With GFN1-xTB (tight binding), we obtain for Pb4SSe2Te (R3m) (R3m order with 10% unlike pairs) an energy per atom referenced to the R3m-ordered phase with 20% unlike pairs of 3.772 meV atom⁻¹.